formula, space group, theory, result
triclinic Br₈CsHg₂Pu, P-1, HSE06 hybrid DFT, calculated minimum vertical gap between the valence and conduction bands 2.82 eV
monoclinic OTi₅, C2/c, r2SCAN meta-GGA, D(E_F) 0.64 per eV per atom
BaMoO3(SeO3), P21/c, r2SCAN meta-GGA, m_h* (∥ a) 1.7 m_0; hole effective mass along b 9.2 m_0; out-of-plane hole effective mass (⊥ ab) 38 m_0
CaYGa2, Fm-3m, r2SCAN meta-GGA, E_form -0.55 eV per atom
monoclinic CeCl₄Cs₂F₂, C2/m, HSE06 hybrid DFT, calculated minimum vertical gap between the valence and conduction bands 3.41 eV; calculated band gap in the presence of spin-orbit coupling 3.34 eV
tetragonal Ba₂Bi₃Pd₄Sn, P-4m2, r²SCAN+rVV10, Ba-5d N(E_F) per eV per Ba atom 0.49; Pd-4d N(E_F) per eV per Pd atom 0.33; Sn-5s N(E_F) per eV per Sn atom 0.10; Sn-5p N(E_F) per eV per Sn atom 0.57; Bi-6s N(E_F) per eV per Bi atom 0.046; Bi-6p N(E_F) per eV per Bi atom 0.60
tetragonal Cu₂Ga₂La, I4/mmm, r2SCAN meta-GGA, Drude plasma energy ħΩ_p 5.39 eV; rms electron group velocity at E_F 6.03 ×10⁵ m/s; λ × ρ_0 10.9 ×10⁻¹⁶ Ω m²; lowest plasma frequency ω_p 4.01 eV; maximum Drude plasma frequency 5.96 eV; ρλ along the most favorable axis 9.09 ×10⁻¹⁶ Ω m²
SnH5C2PO3, Cc, r²SCAN+rVV10 shifted to the HSE06 gap, refractive index n for 589 nm light polarised at 34° to the c axis 1.76; n_b(589 nm) 1.76; n(589 nm) at 43° from the a axis 1.78
tetragonal GaLa₂Zn, P4/mmm, r2SCAN meta-GGA, CIELAB lightness L* 83; a* -2; CIELAB b* 1; chroma (C*_ab) 2
cubic Li₂MgMn₃O₈, P4₃32, r²SCAN+U, number of electrons in occupied 3d states per Mn atom 4.8; normalized first moment of the occupied Mn 3d projected density of states about the VBM -3.54 eV; number of electrons in occupied 2p states per O atom 5.0; normalized first moment of the occupied O 2p projected density of states about the VBM -2.40 eV
tetragonal Au₃CaGe, P4/nmm, r2SCAN meta-GGA, "spectral width of the hyperbolic regime 0.00 eV; mean ε2 over 800–2500 nm (interband only, no Drude term) 35"
CeZnF6, R-3, r2SCAN meta-GGA, first-neighbor distance r(Zn–F) 2.01 Å; first-neighbor distance r(Ce–F) 2.17 Å
NiMnSe2, P-4m2, r²SCAN+rVV10, E_form -0.50 eV per atom
monoclinic EuN₄UY₂, P2₁/m, r2SCAN meta-GGA, magnetization M 1.05 Bohr magnetons per atom
triclinic Cl₈PuSn₂Tl, P-1, r²SCAN+U, ΔE_hull 45 meV atom⁻¹; ρ_calc 4.13 g/cm^3
orthorhombic Ca₂CuPt₂, Immm, r2SCAN meta-GGA, C11 156 GPa; C12 92.0 GPa; C13 46.0 GPa; C22 182 GPa; C23 52.0 GPa; C33 133 GPa